Q: What does r2SCAN+rVV10 give for Co at the coincidence interface of Cu(111) with two sheets of 2H-MoS2 (most stable solute position, Γ = 1/1.04 atoms/nm², 19:12 interface supercell, twisted by 6.6°, MoS₂ lattice strained -0.2% and -0.2%) (remark: an idealized interface, with no sites tried inside the MoS2)?
A: The shortest Co-S distance from the solute is 2.15 Å, the shortest Co-Cu distance from the solute is 2.69 Å, the shortest Co-Mo distance from the solute is 2.70 Å, the Bader charge of the Co solute is 0.28 e, the Hirshfeld magnetic moment of the Co solute is 0.00 μB and the Voronoi volume of the Co solute is 12.3 Å³.